Simulation summary

## h-BN (P63/mmc), B on N's site, at the measured lattice, charge +1, spin 1/2, about C1 symmetry, nucleus: B with 2 N at 1.41 to 1.44 Å and 1 B at 1.83 Å, 1.83 Å from the atom with the most spin
PBEsol on HSE06 geometries results
remark: the state is in doubt
isotropic hyperfine parameter a for ¹¹B: 107 MHz
dipolar hyperfine coupling T of ¹¹B (A∥ = a_iso + 2T): 14.8 MHz
nuclear quadrupole coupling constant of ¹¹B: 3.41 MHz
net spin within the atom's Voronoi cell: 0.178 electrons